PET-OMat-S+D3(BJ) (machine-learned potential) predicts that a neutral S monovacancy (VS) (site 7 of 7) in ordered W0.75Mo0.25S1.75Se0.25 in P3m1 (pure-element reservoirs, 48-atom supercell) has a defect formation energy of 3.54 eV.

r2SCAN meta-GGA gives Cd substituting for B (CdB) (site 1 of 4) in GaB2As3 in P3m1 (1 of 16 replaced) a calculated gap between filled and empty levels of 0.000 eV.